According to DD-PBE0 on HSE06 geometries, the Sc–vacancy complex (Sc_Mg–V_Mg) in magnesium oxide [No. 225] (charge +2, spin 3/2, about C2v symmetry, nucleus: O with 6 Mg at 2.08 to 2.14 Å, 2.93 Å from the atom with the most spin, mean of 4 alike) has an isotropic hyperfine interaction with the oxygen-17 nucleus of -0.91 MHz, an anisotropic ¹⁷O hyperfine coupling constant b (A∥ = a + 2b) of -1.63 MHz, a ¹⁷O quadrupolar coupling constant C_Q of -0.69 MHz and a local spin population from Voronoi analysis of 0.026 electrons. According to r²SCAN, layered hexagonal (held flat) AlN with Mg on 8.33% of the cation sites and Zr on 8.33% of the cation sites (clamped to the wurtzite phase's (0001) plane at -1% biaxial strain, one quasi-random Al40Mg4Zr4N48 cell) (remark: not checked against measurements) has an a of 3.146 Å and a lattice constant c of 4.573 Å. According to r2SCAN on HSE06 geometries, the C–Zr complex (C_O–Zr_Hf) in ferroelectric orthorhombic hafnia (charge +1, spin 1/2, on the O site with 4 Hf at a mean 2.18 Å, about C1 symmetry) (remark: the electron may be partly the host's own) has a spin population summed over all C atoms of 0.64 electrons, a spin population summed over all Hf atoms of 0.10 electrons, a spin population summed over all O atoms of 0.26 electrons and a spin population summed over all Zr atoms of 0.00 electrons. According to rev-vdW-DF2, Pd in place of one Rh atom 5.2 Å below the Rh(110) surface has a height of the palladium atom over the uppermost atoms of the pristine surface of -5.23 Å, a Pd displacement from the ideal lattice site of 0.00 Å, a nearest-neighbor Pd–Rh distance of 2.68 Å, a Bader net atomic charge Q(Pd) of -0.08 e and a largest shift in a host atom's position of 0.03 Å. According to PBEsol ΔSCF on r2SCAN geometries, an O atom (bonded to 1 Hf at 1.98 Å and 1 Zr at 1.99 Å with an angle of 153°; 2.8 Å from the defect's centre; 4.2 Å into the orthorhombic Hf0.5Zr0.5O2 from the electrode's outer plane that the polarization points away from) at N on O's site (1.8 Å into the orthorhombic Hf0.5Zr0.5O2 from the electrode's outer plane that the polarization points away from) in a stack of orthorhombic Hf0.5Zr0.5O2 MIM structure with W(001) electrodes (remark: atoms' shifts narrowly missed their lab check; one small model of the interface; the oxide's binding energies are probably too high) has a Fermi-level-referenced O 1s binding energy (calibrated with one measured line) of 530.28 eV. According to rev-vdW-DF2//r2SCAN+rVV10, the etch step *GeF + HCl(g) → *GeF-Cl + H (on 1 O) (HCl splitting its H-Cl bond) on rutile GeO2(110) fluorinated to 5.6 terminal F and 5.6 bridging F per nm² (1.07 nm² cell) (remark: not checked against measurements; other bonds change too; sensitive to the slab's thickness) has an energy change on forming the product from the separated reactants of 1.36 eV. At the LDA level, a bilayer of HfSSe (Se-Hf-S from the bottom) on GaSe sliding from AbbA BcA to AbbA CaB stacking (sites lettered from the bottom, anions in capitals, strained to a common lattice) (remark: not checked against measurements; the LDA lacks long-range dispersion) shows an interlayer binding energy (in AbbA BcA stacking) of 11.14 meV/Å². According to DD-PBE0 on HSE06 geometries, the Ga–Sc complex (Ga_Hf–Sc_Hf) in ordered Hf0.5Zr0.5O2 [No. 7] (polar orthorhombic phase, Hf and Zr in alternate (001) planes, charge -1, spin 1/2, about C1 symmetry) (remark: this charge is never the stable one) has a spin population summed over all Ga atoms of -0.01 electrons, a spin population summed over all Hf atoms of 0.00 electrons, a spin population summed over all O atoms of 1.03 electrons, a spin population summed over all Sc atoms of -0.01 electrons and a spin population summed over all Zr atoms of -0.01 electrons. According to RPBE//rev-vdW-DF2, the reaction Ti(CH3CH(CH3)O)4* + H* → Ti(CH3CH(CH3)O)3* + CH3CH(CH3)OH* on Si-terminated C54-TiSi2(111) (remark: the saddle is only one stage's, and another may be higher; DFT didn't follow the whole path) has an E_a relative to separately adsorbed reactants of 1.87 eV. At the RPBE//r2SCAN+rVV10 level, the reaction Hf* + 4 F* + 2 CH4(g) → Hf vacancy + HfF2(CH3)2(g) + 2 HF(g) at a top Hf atom (originally bonded to 6 F) on HfF4(-111) (1.78 nm² cell) (remark: r2SCAN+rVV10 missed its lab check on which materials etch) shows a ΔE_overall per atom removed of 5.71 eV. At the r²SCAN level, B on Al's site next to Sc on Al's site in wurtzite AlN [P63mc] (charge 0) shows a N Bader charge (one atom, 1.0 Å from the defect center) of -2.20 e, a mean QTAIM charge q(N) of 2 atoms 2.3 Å from the centre of the defect of -2.31 e, a mean QTAIM charge q(N) of 2 atoms 2.6 Å from the centre of the defect of -2.25 e, a mean QTAIM charge q(Al) of 2 atoms 2.6 Å from the centre of the defect of 2.39 e, a N Bader charge (one atom, 3.1 Å from the defect center) of -2.32 e and a mean QTAIM charge q(N) of 2 atoms 3.4 Å from the centre of the defect of -2.40 e. At the r2SCAN+rVV10 level, a loss peak (mostly the umbrella of CH3 bonded to Si) in the infrared difference spectrum (after less before, reacting groups only, field normal to the surface, 20 cm-1 line width) of the step O-SiMe3* + SiH2(NEt2)2 → O-SiH2(NEt2)* + SiMe3(NEt2) (earlier: SiMe3(NMe2) binds at O-H and loses NMe2 as HNMe2) on OH-terminated α-cristobalite SiO2(101) with 4.9 single Si-OH groups per nm² (1.6 nm² cell) (remark: not checked against measurements; the product may have lower forms) shows a decrease in IR intensity per cell (single-line equivalent, matched by peak height) of 16 km/mol. At the HSE06 ΔSCF on r2SCAN geometries level, an O atom (neighbours Zn at 1.94 Å (which has 4 O), Zn at 1.96 Å (4 O), Zn at 1.97 Å (4 O), In at 2.36 Å (6 O)) in amorphous phase of In-Ga-Zn-O with 1:3:6 cation stoichiometry (defect-free, quenched sample 8) (remark: not checked against measurements; a learned potential made the glass) shows an oxygen 1s core-level binding energy minus its mean value in the film without defects of -0.44 eV. At the HSE06 ΔSCF level, a Si atom (bonded to 3 O at 1.67 to 1.71 Å; 2.2 Å from the defect's centre; 0.9 Å into the amorphous SiO2 from the interface) at an O vacancy with added 2 H (charge -2; 1.1 Å into the amorphous HfO2 from the interface) in a stack of amorphous HfO2 on an amorphous SiO2 substrate (remark: atoms' shifts narrowly missed their lab check; one small model of the interface; the frozen core made Si's shifts 12% too large in test molecules) shows a Si 2p core-level shift (CLS) referenced to the same atom in the defect-free cell of -1.97 eV. At the optB86b-vdW level, a bilayer of MoSSe (S-Mo-Se from the bottom) on MoSSe (Se-Mo-S from the bottom) sliding from AbA BcB to AbA CaC stacking (under a vertical pressure of 8 GPa, sites lettered from the bottom, anions in capitals) (remark: not checked against measurements; sensitive to the choice of valence shells) shows a sliding energy barrier of 61.18 meV per unit cell, a lateral sliding barrier divided by the in-plane cell area of 6.792 meV Å⁻² and a critical shear stress for interlayer sliding of 1817 MPa. At the r²SCAN level, the Cl–Mg complex (Cl_O–Mg_Zr) in monoclinic zirconium dioxide [No. 14] (charge +3, on the O site with 3 Zr at 2.05 to 2.16 Å) shows an O Bader charge (one atom, 3.3 Å from the defect center) of -1.30 e, a Zr Bader charge (one atom, 3.4 Å from the defect center) of 2.63 e, an O Bader charge (one atom, 3.6 Å from the defect center) of -1.26 e, an O Bader charge (one atom, 3.7 Å from the defect center) of -1.24 e, a Zr Bader charge (one atom, 3.9 Å from the defect center) of 2.65 e and an O Bader charge (one atom, 3.9 Å from the defect center) of -1.35 e.